Calculated properties

K2HfSe3 in C2/m, no. 12 by r2SCAN+rVV10 → heat of formation -1.57 eV/atom
SnNb2Se4 in R-3m, no. 166 by r2SCAN+rVV10 → heat of formation -0.87 eV/atom
KNaAgBi in P4/nmm, no. 129 by r2SCAN+rVV10 → heat of formation -0.24 eV/atom
K2ZnSn2Se6 in P4/ncc, no. 130 by r2SCAN+rVV10 → heat of formation -0.86 eV/atom
VCoP in Pnma, no. 62 by DFT (PBEsol) → heat of formation -0.95 eV/atom
Pt2Ga in Fm-3m, no. 225 by DFT (r2SCAN) → heat of formation -0.56 eV/atom
AuCrS2 in R-3m, no. 166 by DFT (r2SCAN) → heat of formation -0.76 eV/atom
BaTa2O6 in P4/mmm, no. 123 by DFT (r2SCAN) → heat of formation -3.23 eV/atom
ordered Sr0.5Ca0.5NiP in P-6m2, no. 187 by DFT (r2SCAN) → heat of formation -0.99 eV/atom
BaGeSe3 in Cmc21, no. 36 by r2SCAN+rVV10 → heat of formation -1.19 eV/atom
ordered Ga0.5Al0.5Sb in R3m, no. 160 by DFT (r2SCAN) → heat of formation -0.25 eV/atom
Na4HgTlSb in R3m, no. 160 by DFT (PBE) → heat of formation -0.28 eV/atom
ThBi in Fm-3m, no. 225 by DFT (r2SCAN) → heat of formation -0.74 eV/atom
CuHS in P-3m1, no. 164 by r2SCAN+D4 → heat of formation -0.13 eV/atom
Lu4B6O15 in R3, no. 146 by DFT (r2SCAN) → heat of formation -3.05 eV/atom
Na3TbTl4 in I-4m2, no. 119 by DFT (r2SCAN) → heat of formation -0.27 eV/atom
ScHfAl in P63/mmc, no. 194 by DFT (r2SCAN) → heat of formation -0.30 eV/atom
LiPd4H3 in I-4m2 by DFT (PBEsol) → heat of formation -0.24 eV/atom
Tl9Te7 in I4/m, no. 87 by r2SCAN+rVV10 → heat of formation -0.27 eV/atom
BaZnGe3 in I-4m2 by DFT (PBEsol) → heat of formation -0.34 eV/atom
Na2Ca3CuSb3 in Amm2, no. 38 by hybrid DFT (HSE06) → heat of formation -0.84 eV/atom
KCrSbO6 in P21/m, no. 11 by DFT (r2SCAN) → heat of formation -1.78 eV/atom
CsAsO2 in P21, no. 4 by r2SCAN+rVV10 → heat of formation -1.66 eV/atom
TiAlB4 in Immm, no. 71 by DFT (r2SCAN) → heat of formation -0.54 eV/atom
HfTcN in P4/nmm, no. 129 by DFT (r2SCAN) → heat of formation -1.32 eV/atom
LaRh6Be3Si in P-6m2, no. 187 by DFT (r2SCAN) → heat of formation -0.60 eV/atom
BeGeF4 in P21, no. 4 by DFT (r2SCAN) → heat of formation -2.81 eV/atom
CdPdF4 in I4/mcm, no. 140 by DFT (r2SCAN) → heat of formation -1.93 eV/atom
Bi2BrCl in Cm by optB86b-vdW → heat of formation -0.60 eV/atom
BaUO2Br5F in P1, no. 1 by DFT (r2SCAN) → heat of formation -2.19 eV/atom
BaNH in P4/nmm, no. 129 by r2SCAN+rVV10 → heat of formation -0.67 eV/atom; vs experiment: BaNH (Fm-3m): formation enthalpy = -0.778 eV/atom (298 K)
Li2CoScO4 in R-3m by r2SCAN+rVV10 → heat of formation -2.47 eV/atom